Computed values

ScAlO3 (space group Pm-3m) was studied in LDA, where its electron effective mass m* equals 0.59 m_e.

Ba2CPNBr2 (space group Cm) was studied in MS2, where its calculated band gap equals 3.09 eV.

LiTlBr2Cl2 (space group Cm) (1 + 1 superlattice) was studied in vdW-DF3-opt1, where its calculated band gap equals 1.28 eV.

Within PET-OMAD-S (machine-learned potential), Ga2SnBi2 (space group I4/mmm) is found to have an elastic stiffness constant C11 of 49.69 GPa, an elastic stiffness constant C12 of 54.37 GPa, an elastic stiffness constant C13 of 49.69 GPa, an elastic stiffness constant C33 of 68.20 GPa and an elastic stiffness constant C44 of 6.92 GPa.